Calculated properties

ScBi2SbS6 (P1, #1), +2.4% uniaxial strain along [001], other dimensions held
functional: HSE06
calculated E_g^dir: 2.547 eV

VMo7 (P4/mmm)
functional: HSE06
ΔE_f: -0.1 eV atom⁻¹

MgCuZn2 (Cmmm, #65)
functional: HSE06
remark: doubtful: it includes the strain energy of another functional's geometry
ΔE_f: 0.0 eV atom⁻¹

Au4AgIn (C2/m)
functional: r²SCAN+SOC
calculated band gap E_g: 0.0 eV